DFT results

Calculations on the etch step (*O)3SiF + H2O(g) → (*O)2SiF(OH) + *OH (H2O breaking the Si-O back bond; biaxially strained by +4%) on α-cristobalite SiO2(101) with 4.9 single silanols per nm² (1.76 nm² cell) with r2SCAN+rVV10 (remark: the reference surface relaxed to a lower form; charges from the smooth valence density) yield a total Bader charge Q of the gas-derived atoms in the TS structure of -0.04 e and a net Bader charge on the atoms originating from the gas, with the products adsorbed of -0.11 e.
Calculations on the reaction B(C2H5)3(g) → B(C2H5)2* + C2H5* (dissociative adsorption; B(C2H5)2 goes to the N atom and C2H5 to the Al atom) at two bonded surface atoms (bare Al and bare N) on bare AlN (112̄0) surface (1.07 nm² supercell) with r2SCAN+rVV10 (remark: charges from the smooth valence density) yield a Bader net charge of the atoms supplied by the gas, at the transition state of -0.09 e and a net Bader charge on the gas-derived atoms with the products adsorbed of -0.10 e.
Calculations on the reaction Si2Cl6 → SiCl3* + SiCl3* (dissociative adsorption; SiCl3 = trichlorosilyl) on adsorbate-free amorphous InGaZnO₄ (1.16 nm² supercell) with r2SCAN+rVV10 (remark: one patch of a glass that a learned potential made; charges from the smooth valence density) yield a net Bader charge on the gas-derived atoms with the products adsorbed of 0.56 e.
Calculations on the etch step XeF2(g) → 2 F (each on 1 Ga) + Xe (near the surface, with no covalent bond to it) (XeF2 breaking its Xe-F bond) on bare GaSb(110) (1.58 nm² cell) with r2SCAN+rVV10 (remark: charges from the smooth valence density) yield a net Bader charge on the atoms originating from the gas, with the products adsorbed of -1.47 e.
With r2SCAN+rVV10, we obtain for the etch step *GaF + HF(g) → *GaF-F + H (on 1 O), where F is shared with Ga (HF splitting its H-F bond; once the site has reacted with 1 HF) on clean β-Ga₂O₃(010) surface (1.37 nm² surface cell) (remark: a surface atom is also pulled from its site; the surface is metastable, as it has a lower form; charges from the smooth valence density) a net Bader charge on the atoms originating from the gas, with the products adsorbed of -0.06 e.